Simulation summary

According to r2SCAN on HSE06 geometries, Os on Mg's site in MgO [Fm-3m] (charge +3, spin 3/2, about Oh symmetry, nucleus: Mg with 6 O at 2.03 to 2.18 Å, 3.06 Å from the atom with the most spin, mean of 12 alike) (remark: the isotropic part lacks core polarization) has an isotropic ²⁵Mg hyperfine coupling a of -0.73 MHz and an axial ²⁵Mg hyperfine coupling b (A∥ = a + 2b) of -0.18 MHz.